Sc4P2Se3 (C2/m) by SevenNet-0 (machine-learned potential) -> ΔHf -1.50 eV atom⁻¹
ordered GaP0.25As0.75 (Amm2) by r²SCAN -> ΔHf -0.47 eV atom⁻¹
Hf8Ru3Pd intermetallic (P4/mmm) by MS0 -> ΔHf -0.54 eV atom⁻¹
SrPt2Zn3 (C2/m) by vdW-DF-C09 (remark: doubtful: it includes the strain energy of another functional's geometry) -> ΔHf -0.54 eV atom⁻¹